Within HSE06 hybrid DFT, Sr2BiGaO6 (I4/m) is found to have a computed energy gap of 1.76 eV.
Within HSE06 hybrid DFT, monoclinic KSbO₂ (C2/c) is found to have a computed energy gap of 2.91 eV.
Within r2SCAN+rVV10, tetragonal Ba₃FeTe₂I₄ (P4₂/m) is found to have a computed energy gap of 1.09 eV.
rhombohedral Be₁₁CP₆ (R3) was studied in r2SCAN meta-GGA, where its computed energy gap equals 1.20 eV.
cubic Na₂Be₂O₃ (I2₁3) was studied in HSE06 hybrid DFT, where its computed energy gap equals 4.76 eV.
Within HSE06 hybrid DFT, AuAlS2 (R-3m) is found to have a computed energy gap of 2.43 eV.
Within HSE06 hybrid DFT, rhombohedral LiSbSe₂ (R-3m) is found to have a computed energy gap of 1.04 eV.
Within r2SCAN meta-GGA, cubic Mn₃Be (Pm-3n) is found to have a computed energy gap of 0.00 eV.
cubic Ba₂LaPuO₆ (Fm-3m) was studied in HSE06 hybrid DFT, where its computed energy gap equals 3.30 eV.
Within r2SCAN meta-GGA, pyrite-type OsS₂ is found to have a computed energy gap of 0.15 eV. In experiments on it, the optical gap is 2.0 eV (pyrite, polycrystal).
Within HSE06 hybrid DFT, monoclinic BaPbP₂S₆ (P2₁) is found to have a computed energy gap of 3.59 eV.
Within r2SCAN meta-GGA, tetragonal Co₂Ni₂P (P4/nmm) is found to have a computed energy gap of 0.00 eV.